DFT results

Q: What does r2SCAN meta-GGA give for ZrRhIn2 intermetallic [I4/mmm]?
A: The colour parameter L* is 80, the a* (CIELAB colour) is 0.00, the yellowness (b*) is 1 and the metric chroma C*ab is 1.

Task: estimate the r2SCAN meta-GGA result for Y3Au2Cd3 intermetallic [P-62m].
Answer: colour parameter L* 79, a* (CIELAB colour) 8, yellowness (b*) 4 and metric chroma C*ab 9

Task: estimate the r2SCAN meta-GGA result for AuSb2P [Pmm2].
Answer: colour parameter L* 85, a* (CIELAB colour) 2, yellowness (b*) -5 and metric chroma C*ab 6

Task: estimate the r2SCAN meta-GGA result for Sr3LaMg8 intermetallic [R3m].
Answer: colour parameter L* 87, a* (CIELAB colour) -1, yellowness (b*) 18 and metric chroma C*ab 18

Q: What does r2SCAN meta-GGA give for GeP4 [P2_1/c]?
A: The colour parameter L* is 76, the a* (CIELAB colour) is 0.00, the yellowness (b*) is 3 and the metric chroma C*ab is 3.

Q: What does r2SCAN+rVV10 give for the silver indium selenide AgIn2Se4 [P-42m]?
A: The colour parameter L* is 48, the a* (CIELAB colour) is -1, the yellowness (b*) is -10 and the metric chroma C*ab is 10.

Q: What does r2SCAN meta-GGA give for CaIr3Sn7 intermetallic [R-3c]?
A: The colour parameter L* is 76, the a* (CIELAB colour) is 1, the yellowness (b*) is -1 and the metric chroma C*ab is 2.

Task: estimate the r2SCAN meta-GGA result for the barium gold silicide BaAu3Si [R3m].
Answer: colour parameter L* 72, a* (CIELAB colour) 11, yellowness (b*) 9 and metric chroma C*ab 15